DFT results

- Ru(0001) (clean surface), dicarbonyl(cyclopentadienyl)(ethyl)ruthenium adsorbed on a full inhibitor layer of aniline (bound by aniline → C6H6N* + ½ H2; 1.9 per nm²), 1.57 nm² slab cell, gas phase at 10 Pa: transition-state theory on r2SCAN+rVV10 (remark: not checked against measurements; with estimated vibrations) log10 of the equilibrium fractional coverage by the intact molecule at 250 °C, ignoring reactions 0.0